DFT results

## monoclinic Cu2GeSe3 in #9, N_Se center, Wyckoff 4a (0.38, 0.08, 0.13), at the chemical potential limit that most favors the defect
r2SCAN with HSE06 band edges results
remark: further charges may be stable
energy of defect formation with the Fermi level at the gap centre: 2.29 eV

## monoclinic AuInS in #14, F_S center, in the growth limit that most favours this defect
r2SCAN with HSE06 band edges results
energy of defect formation with the Fermi level at the gap centre: 0.81 eV

## Zn2TeS in Cm, N on Te's site, site 2a at 0.43 0 0.79, in the growth that favours it most
r2SCAN with HSE06 band edges results
energy of defect formation with the Fermi level at the gap centre: 1.62 eV

## Y2ZnSe4 spinel, Se_i center, in the growth limit that most favours this defect
r2SCAN+rVV10 with HSE06 band edges results
energy of defect formation with the Fermi level at the gap centre: 1.70 eV

## FeSi-type RuSi in P213, B on Si's site, in the growth that favours it most
r2SCAN with HSE06 band edges results
energy of defect formation with the Fermi level at the gap centre: 1.16 eV

## tetragonal AgCuZnSiTe4 in #82, Al_Si center, in the growth limit that most favours this defect
r2SCAN+rVV10 with HSE06 band edges results
energy of defect formation with the Fermi level at the gap centre: 0.01 eV

## monoclinic RuAsTe in #14, Sb_Te center, in the growth limit that most favours this defect
r2SCAN with HSE06 band edges results
energy of defect formation with the Fermi level at the gap centre: 0.11 eV

## orthorhombic LiZn(CO3)(OH) in #31, Li_Zn center, in the growth limit that most favours this defect
r2SCAN with HSE06 band edges results
remark: further charges may be stable
energy of defect formation with the Fermi level at the gap centre: 0.45 eV

## bodieite (Bi2(SO4)(TeO3)2), F_O center, 8f position, fractional coordinates 0.2, 0.27, 0.62, synthesis conditions most favouring the defect
r2SCAN with HSE06 band edges results
remark: further charges may be stable
energy of defect formation with the Fermi level at the gap centre: 0.55 eV

## rhombohedral CdGa4As4S in #160, V_Cd center, in the growth limit that most favours this defect
r2SCAN with HSE06 band edges results
remark: further charges may be stable
energy of defect formation with the Fermi level at the gap centre: 1.07 eV

## BaTeS3 in Pnma, S vacancy, site 8d at 0.12 0.51 0.84, in the growth that favours it most
r2SCAN+rVV10 with HSE06 band edges results
remark: further charges may be stable
energy of defect formation with the Fermi level at the gap centre: 0.74 eV

## monoclinic LaY7O12 in #15, O_i center, in the growth limit that most favours this defect
r2SCAN with HSE06 band edges results
energy of defect formation with the Fermi level at the gap centre: 0.00 eV